First-principles data

a-In-Ga-O (cation ratio In:Ga = 1:2), Ga atom (bonded to 5 O at 1.86 to 2.03 Å), defect-free, quenched sample 8 by r²SCAN with semicore states (remark: such values missed their lab check; a learned potential made the glass; the sign means little, as η is near 1) → ⁷¹Ga quadrupole coupling C_Q (eQV_zz/h) 14.4 MHz